Fe2Ni4GeSi (P4/mmm, No. 123), +2% biaxial strain in the (001) plane
functional: DFT-PBE
density of states N(E) averaged over approximately EF ± 0.2 eV: 1.044 states/eV per atom
spin polarization near the Fermi level: -50.70 %
maximum local spin moment: 2.444 Bohr magnetons